Computed values

1. 5-atom antimony nucleus on the clean RuAl(110) surface, without surface reaction: r2SCAN+rVV10 (remark: this method missed its lab check; the program warned about an electronic state; the slab's magnetism may be an artefact) total energy difference, heaped or upright configuration minus flat-lying configuration 2.00 eV
2. bare AlN(10-10), Cl atom (bonded to Ta) of intact adsorbed TaCl5, coverage 1.08 per nm²: r2SCAN ΔSCF on r2SCAN+rVV10 geometries (remark: not checked against measurements; partly dissociated, with a bond stretched by over 18%; at best metastable, as a reacted form is lower) Cl 2p3/2 binding energy shift with respect to the mean Cl bonded to Ta in the free TaCl<sub>5</sub> molecule (5 atoms) -2.76 eV, initial-state contribution to the Cl 2p3/2 core-level shift relative to Cl bonded to Ta in gaseous TaCl<sub>5</sub>, a mean over 5 such atoms -1.48 eV, chlorine 2p3/2 shift, final-state (screening) part, relative to Cl bonded to Ta in gaseous TaCl<sub>5</sub>, averaged over 5 such atoms -1.28 eV